Simulation summary

1. Cu₂O(100) with 5.6 μ-OH per square nanometre (modelling native copper oxide) carrying the O-MoOCl₃* from O-H* + MoOCl₄ → O-MoOCl₃* + HCl, reaction MoOCl3* + H2 → MoHCl3(OH)*, cell footprint 1.43 nm²: rev-vdW-DF2//r²SCAN+rVV10 (remark: not checked against measurements; the precursor's own reaction is doubtful) activation energy from the adsorbed state 1.58 eV, energy of the transition state with respect to the separated reactants 1.48 eV, ΔE_rxn (separated reactants → adsorbed products) 0.73 eV
2. amorphous HfO2 with 6.7 OH per nm², reaction C6H4N3* + H* → benzotriazole at a full inhibitor layer of benzotriazole (bound by benzotriazole + OH* → C6H4N3* + H2O; 4.2 per nm²), 1.19 nm² cell: HSE06-D3(BJ)//r²SCAN+rVV10 (remark: r2SCAN+rVV10 missed its lab check on layers' densities and losses; one patch of a glass that a learned potential made) kinetic barrier 0.39 eV, ΔE_rxn (adsorbed products) 0.14 eV, ΔE_rxn to the separated products 1.21 eV, energy required to desorb the gaseous product 1.07 eV
3. bare Si-Co-Si-terminated CoSi₂(111) surface, reaction aniline → NHPh* + H* (by N-H scission), cell footprint 1.10 nm²: RPBE//r²SCAN+rVV10 (remark: r2SCAN+rVV10 missed its lab check on barriers) activation energy from the adsorbed state 1.02 eV, energy of the transition state with respect to the separated reactants 0.97 eV
4. bare Cu(111) surface, reaction Mo(PhEt)2 → MoC8H10* + C8H10* (Mo(PhEt)2 = bis(ethylbenzene)molybdenum), cell footprint 1.48 nm²: rev-vdW-DF2//r²SCAN+rVV10 (remark: r2SCAN+rVV10 missed its lab check on barriers; crowded by its periodic images; the adsorbed molecule is an ion; the path was followed in a higher electronic state; the saddle may be that of another motion) activation energy from the adsorbed state 1.57 eV
5. hydroxylated monoclinic ZrO2(-111), with 4.5 bridging OH per nm², carrying the product of O-H* + Ru(EtCp)(dmpd) → O-Ru(EtCp)* + Hdmpd, reaction Ru(EtCp)* + H2 → RuH(EtCp)* + H* (with that H on an atom that held the fragment), cell footprint 1.33 nm²: HSE06-D3(BJ)//r²SCAN+rVV10 (remark: not checked against measurements; a barrierless path may exist; includes a rearrangement of the surface; the adsorbed and transition states count from slightly different forms of the surface; the reference surface relaxed to a lower form; the surface rearranged as it relaxed) activation energy from the adsorbed state 0.39 eV
6. F/NH-terminated amorphous Si₃N₄ (4.3 F nm⁻², 4.3 NH nm⁻²), reaction N-H* + Hf(OtBu)4 → N-Hf(OtBu)3* + tBuOH (Hf(OtBu)4 = tetrakis(tert-butoxo)hafnium), cell footprint 1.16 nm²: optB88-vdW//r²SCAN+rVV10 (remark: r2SCAN+rVV10 missed its lab check on barriers; crowded by its periodic images; its edge-sharing tetrahedra may be unusually reactive; one patch of a glass that a learned potential made; the slab has a lower form) activation energy from the adsorbed state 0.72 eV, energy of the transition state with respect to the separated reactants -0.89 eV
7. amorphous WO3 with 4.1 OH per nm² (a model of tungsten's native oxide), carrying the product of O-H* + RuCp2 → O-Ru(C5H5)* + CpH, reaction Ru(C5H5)* + H2 → RuH(C5H5)* + H* (with that H on an atom that held the fragment), cell footprint 1.46 nm²: optB88-vdW//r²SCAN+rVV10 (remark: not checked against measurements; one patch of a glass that a learned potential made; the path was followed in a higher electronic state; the precursor's own reaction is doubtful) activation energy from the adsorbed state 1.28 eV, energy of the transition state with respect to the separated reactants 1.17 eV, ΔE_rxn (separated reactants → adsorbed products) 0.87 eV
8. silicon (100) surface, 2×1 dimer reconstruction, with one hydrogen atom on each dimer atom, reaction Hf(OiPr)4 → HfC12H28O4(H)* (in which the surface's Si-H bond parts, with what it took from the surface in brackets; Hf(OiPr)4 = tetraisopropoxohafnium), cell footprint 2.36 nm²: rev-vdW-DF2//r²SCAN+rVV10 (remark: r2SCAN+rVV10 missed its lab check on barriers) activation energy from the adsorbed state 0.90 eV, energy of the transition state with respect to the separated reactants 0.17 eV